Computed values

r2SCAN run on orthorhombic Y3Mn5Fe (No. 74) (remark: the magnetic order is undecided) finished: maximum atomic magnetic moment μ_max = 3.93 μB, saturation magnetisation μ_0M_s = 0.02 T, spin polarization ratio at the Fermi energy (absolute value) = 6 %, energy of the lowest non-ferromagnetic order relative to the ferromagnetic state = -170 meV per magnetic atom
PBE run on hexagonal LuHTe (No. 187) finished: density = 9.11 g/cc, energy above the convex hull of competing phases = -36 meV atom⁻¹, cohesive energy (E_coh) = 3.97 eV per atom